decomposition of surface-bound (CH3)2NNH2 to surface-bound CH3N(CH2)NH2 and H on Mo(110) with 5.3 coadsorbed I atoms per nm², cell cross-section 1.12 nm^2
functional: harmonic transition-state theory on r2SCAN+rVV10//rev-vdW-DF2
remark: the same calculation in rev-vdW-DF2 missed its lab check on clean surfaces' barriers; the barrier may be too high, as the path starts above the reactants' lowest state; any barrier to entering the layer is left out; may be too fast, as any rise to the separated fragments isn't counted
log₁₀ of the reaction probability per gas-surface collision at 300 °C, without blocking by the layer: -3.5